Simulation summary

| formula | symmetry | case | experimental value | functional | remark | result |
|---|---|---|---|---|---|---|
| GaCuSi₂As₄ | I4̄2m | - | - | HSE06 | - | atomic volume 21.1 Å³/atom |
| LuCuZnAs2 | P3m1 | (11-20) surface | - | r²SCAN | - | E_surf 0.92 J/m2 |
| As₁₀S₁₂O₁₂ | R3̄m | (022̄1) facet | - | r2SCAN+rVV10 | perhaps lowered by a distortion | E_surf 0.10 J/m2 |
| NbTaTiO₄N₂ | P1̄ | - | - | r²SCAN | - | shear modulus 122 GPa; elastic modulus 316 GPa |
| PbSr₂ | P6̄2m | - | - | r²SCAN | - | E_form -0.68 eV/atom |
| LuCoTe | F-43m | temperature: 300, bands: hse06, carriers: holes, doping: 19 | - | strained cells' levels (r2SCAN, without spin-orbit coupling) | - | DP constant for holes 2.1 eV |
| Al₂NiNb₅ | I4/mcm | spin-orbit: if heavy | - | r²SCAN | - | logarithmic moment ω_log of the Eliashberg spectral function at the r2SCAN level, after any spin-orbit correction 16.8 meV; clean-limit λ_L (r2SCAN, SOC-corrected where applicable) 94 nm; intrinsic coherence length ξ_0 (r²SCAN, SOC-corrected where applicable) 163 nm; relative width of the superconducting gap distribution on the Fermi surface in r2SCAN, with any spin-orbit coupling correction 52 %; r2SCAN λ⟨ω²⟩ with spin-orbit correction where applied 218 meV² |
| AlNa₂K₃Ge₂S₈ | P1 | - | - | r²SCAN | - | density 2.36 g/cm³; E_compound − E_competing phases 28 meV atom⁻¹; E_coh per atom 3.63 eV/atom |
| ZnMg₂Se₆ | P2₁/c | - | - | HSE06 | - | computed smallest direct band-gap energy E_g,dir 2.28 eV |
| Ge₄SiO₄Te₂Se₄ | I4̄ | - | - | Meep, on r2SCAN with the gap of HSE06 | - | wire-grid PER at 193 nm 36.8 dB; pass-axis transmittance of the wire grid at 193 nm 26 % |
| Mg3AsP | P3m1 | - | - | r2SCAN+rVV10 | - | E_form -0.77 eV/atom |
| wadsleyite (Mg₂SiO₄) | Imma | - | Mg2SiO4 (forsterite, Pnma): thermal conductivity = 3 W/(m K) (ceramic, 298 K) | Boltzmann equation in r2SCAN | - | proportion of κ_L due to wave-like phonon tunnelling at 300 K (Boltzmann equation, r2SCAN) 4.00 %; ratio of largest to smallest principal lattice thermal conductivity at 300 K from the phonon Boltzmann equation at the r²SCAN level 1.37; lattice contribution to the thermal conductivity along the least conducting axis at 300 K, calculated by solving the BTE with the r²SCAN functional 17.80 W m⁻¹ K⁻¹; r2SCAN Boltzmann-equation mean phonon linewidth relative to frequency at 300 K 0.80 %; isotropic average of the lattice thermal conductivity at 300 K at the r2SCAN level 20.28 W m⁻¹ K⁻¹ |